{"compound": "H2S adsorbed on hydroxylated hexagonal La2O3(0001), with 10.0 OH per nm²", "system": "coverage 0.83 per nm², intact", "method": "r2SCAN+rVV10", "remark": "one of several forms of this termination; the surface is metastable, as it has a lower form; at best metastable, as a reacted form is lower in r2SCAN+rVV10", "Bader charge on the adsorbate (net, positive for electron loss) [e]": -0.06, "E_vac(after adsorption) − E_vac(before adsorption) [eV]": 0.41}
{"compound": "adsorbed (CH3)3CN on ε-TaN(10-11) (N termination)", "method": "rev-vdW-DF2", "Bader charge on the adsorbate (net) [e]": -1.02, "change in work function due to adsorption of one adsorbate per 1.12 nm² [eV]": -0.48, "highest harmonic wavenumber of the adsorbate [cm⁻¹]": 3023}
{"compound": "Ru(EtCp)2 adsorbed on Ir(111), with a quarter layer of O in fcc hollows (2×2)", "system": "molecularly adsorbed at 0.98 per nm²", "method": "r2SCAN+rVV10", "remark": "partly dissociated, with a bond stretched by over 18%", "Bader charge on the adsorbate (net, positive for electron loss) [e]": 0.39, "adsorbate-induced work-function shift, Δφ [eV]": -2.08}
{"compound": "CCHCHCCHO/Rh(211)", "method": "rev-vdW-DF2", "Bader charge on the adsorbate (net) [e]": -0.88, "change in work function due to adsorption of one adsorbate per 1.07 nm² [eV]": -0.40, "highest harmonic wavenumber of the adsorbate [cm⁻¹]": 3030}
{"compound": "MeSO3H adsorbed on TiN(111), with a full layer of NH in the places of the next N", "system": "molecularly adsorbed at 1.08 per nm²", "method": "r2SCAN+rVV10", "remark": "an idealized termination; at best metastable, as a reacted form is lower in r2SCAN+rVV10", "Bader charge on the adsorbate (net, positive for electron loss) [e]": -0.08, "adsorbate-induced work-function shift, Δφ [eV]": 1.31}
{"compound": "HexSH adsorbed on bare monoclinic WO3(001)", "system": "molecularly adsorbed at 0.92 per nm²", "method": "r2SCAN+rVV10", "Bader charge on the adsorbate (net, positive for electron loss) [e]": 0.18, "E_vac(after adsorption) − E_vac(before adsorption) [eV]": -0.88}
{"compound": "acetic acid adsorbed on fluorinated rutile TiO2(110), with 5.2 terminal F and 5.2 bridging F per nm²", "system": "molecularly adsorbed at 0.87 per nm²", "method": "r2SCAN+rVV10", "remark": "the surface is metastable, as it has a lower form", "Bader charge on the adsorbate (net, positive for electron loss) [e]": 0.16, "E_vac(after adsorption) − E_vac(before adsorption) [eV]": -1.06}
{"compound": "cyclo[CCHCHCHCH] surface species on ruthenium (10-15)", "method": "rev-vdW-DF2", "Bader charge on the adsorbate (net) [e]": -0.68, "change in work function due to adsorption of one adsorbate per 1.35 nm² [eV]": -0.35, "highest harmonic wavenumber of the adsorbate [cm⁻¹]": 3061}